Calculated properties

BiF<sub>4</sub> [P1] / rev-vdW-DF2 (remark: doubtful: it relaxed to a cell whose proportions differ from the given one's by over 8%) / hole mass (harmonic mean over directions) 1.227 m_e
Cd2Mg4Se3S3 [P1] / GGA-PBEsol / hole mass (harmonic mean over directions) 0.556 m_e
C<sub>4</sub>Cl<sub>3</sub>CoO<sub>4</sub>Ge [R3], at 0.5 gigapascals / DD-RSH-CAM / calculated band gap 7.04 eV
C<sub>24</sub>H<sub>22</sub>N<sub>2</sub>O<sub>4</sub> [P-1], at 1.5 gigapascals / DFT-LDA (remark: doubtful) / hole mass (harmonic mean over directions) 1.940 m_e
MnCo<sub>3</sub>Al<sub>2</sub>Ga<sub>2</sub> [P4/mmm], ordered, space group P4/mmm, 8% unlike pairs / GGA-PBEsol / formation energy -0.41 eV per atom
Mo<sub>5</sub>Ru<sub>3</sub>Ni<sub>2</sub> [Cm], at 7.5 gigapascals / r²SCAN / density of states within about 0.2 eV of the Fermi level 0.874 states/eV per atom
TiRuO<sub>3</sub> [R3c] / PBEsol+DMFT / calculated band gap 1.66 eV
Ta3TiCr2Pt2 [I4mm] / r²SCAN / volume 15.4 Å³ per atom
Cs<sub>2</sub>La<sub>2</sub>TeSe<sub>3</sub> [P3m1] / GGA-PBEsol / volume 36.4 Å³ per atom
C2H12Ga2N2 [P21/c], +2.25% shear strain between [001] and [010] / DD-r²SCANH / calculated smallest direct gap 7.866 eV
CaV2Se4 [Pnma] / r²SCAN / density 5.116 g/cm³ / mean distance to the nearest neighbour 2.611 Å / lattice constant a 11.74 Å / lattice constant b 3.732 Å / lattice constant c 13.56 Å / mean distance from the Se site to its 3 nearest neighbours 2.577 Å
FeCo<sub>3</sub> [P6<sub>3</sub>/mmc] / PBEsol+DMFT / calculated band gap 0.00 eV
HgMnCl6 [C2/m] / DFT-LDA (remark: doubtful) / electron effective mass 0.75 electron masses
Sn<sub>3</sub>Pb<sub>3</sub>S<sub>2</sub>Te<sub>4</sub> [Pm] / r²SCAN / calculated smallest direct gap 0.257 eV
MnNi4 [I4/m] / r²SCAN / formation energy -0.11 eV per atom
iron monosilicide (FeSi) [Pm-3m] / WC (remark: doubtful: it includes the strain energy of another functional's geometry) / energy relative to the P213 structure 14.92 meV/atom
MgTaPtAu [P4mm] / HSE / calculated band gap 0.00 eV
Fe<sub>2</sub>Co<sub>2</sub>Ni [R3m] / SevenNet-l3i5 (machine-learned potential) / elastic constant C44 54.71 GPa / Poisson's ratio (Hill average) 0.271 / longitudinal speed of sound in a polycrystal 5.555 km/s / transverse speed of sound in a polycrystal 3.113 km/s / elastic Debye temperature 461.0 K
Nb3VSe10 [Pm], -1% biaxial strain in the (001) plane / DFT-LDA / density of states within about 0.4 eV of the Fermi level 0.241 states/eV per atom
Mg<sub>5</sub>RhZn [P4/mmm] / GGA-PBEsol / lowest optical phonon at the zone centre (negative if imaginary) 90.63 cm⁻¹
Ca<sub>3</sub>NiMnO<sub>6</sub> [R-3c], (11-20) biaxial strain, ε<sub>∥</sub> = -3.6%, ε<sub>⊥</sub> = 0 / HSE (remark: not the ground state) / onset of strong absorption (10 per μm) 4.938 eV / reflectance at 589 nm 12.42 % / refractive index at 589 nm 2.088 / extinction coefficient at 589 nm 0.000 / refractive index at 193 nm 2.138 / extinction coefficient at 193 nm 0.866
Y3ScO6 [R-3] / r²SCAN / lattice constant a 9.451 Å / lattice constant c 10.97 Å / density 4.787 g/cm³ / mean distance to the nearest neighbour 2.154 Å
Nb<sub>2</sub>TiTa<sub>5</sub> [Imm2] / HSE / density of states within about 0.2 eV of the Fermi level 1.044 states/eV per atom
FePt<sub>3</sub>Ni<sub>8</sub> [P2/m], +3% (100) biaxial strain / SevenNet-l3i5 (machine-learned potential) / volume 12.5 Å³ per atom
MnCu<sub>4</sub>Al<sub>5</sub> [P4/mmm] / GGA-PBEsol / density of states within about 0.2 eV of the Fermi level 0.351 states/eV per atom / largest spin moment on one atom 1.084 μB / orbital moment of the most magnetic element 0.023 μB
TaMn2S6 [C2/m], spins alternating (010) planes / rev-vdW-DF2 / density of states within about 0.4 eV of the Fermi level 0.442 states/eV per atom / largest spin moment on one atom 2.419 μB / energy relative to the ferromagnetic start 24.29 meV per Mn atom
ZrSiGe2 [Pmm2] / HSE / formation energy 0.37 eV per atom
Cs2HAuI6 [I4/mmm] / PET-OMat-S (machine-learned potential) (remark: without LO-TO splitting) / highest zone-center phonon 583 cm⁻¹
KNiSO4 [C2/m] / PBE+U / volume 15.2 Å³ per atom
SrZrSb<sub>2</sub> [R-3m], keeping the SrTiSb<sub>2</sub> lattice / BLYP / calculated band gap 0.00 eV
Ca<sub>3</sub>Mg [Cmcm], +1.5% uniaxial deformation along [001] / MS-B86bl / density of states within about 0.2 eV of the Fermi level 1.134 states/eV per atom
spinel ZnGa2O4 [Fd-3m], +1.6% uniaxial strain along [001] / HSE / density 6.101 g/cm³ / mean distance to the nearest neighbour 1.986 Å / shortest distance from Zn to its first shell of neighbours 1.985 Å / longest distance from Zn to its first shell of neighbours 1.985 Å / mean transverse strain -0.562 %; vs experimental value: unstrained ZnGa2O4 (Fd-3m): density = 6.1544 g/cm³